Simulation summary

Q: What does r2SCAN meta-GGA give for Cs2ErGaBr6 (space group P2_1/c)?
A: The enthalpy of formation is -1.8 eV/atom.